Simulation summary

According to r2SCAN meta-GGA, In2LuAlSe2S4 in P1 has a static εr of 19.1.